First-principles data

Task: estimate the r²SCAN result for beta-Ni2As2O7 [C2/m].
Answer: largest single-site spin moment (m_max) 1.710 μB

Task: estimate the GGA-PBEsol result for SnSi5Ge6 [Pmm2, #25].
Answer: maximum distance from Ge to its first-shell neighbors 2.610 Å

Q: What does GGA-PBEsol give for CdZnNb2O7 [C2, #5]?
A: The theoretical band gap is 3.12 eV.

Q: What does PBE+D3(BJ) give for In2TeSe [Cm, #8] (-1.2% equibiaxial strain in (001)) (remark: doubtful)?
A: The directionally averaged hole effective mass (harmonic mean) is 0.139 m_0.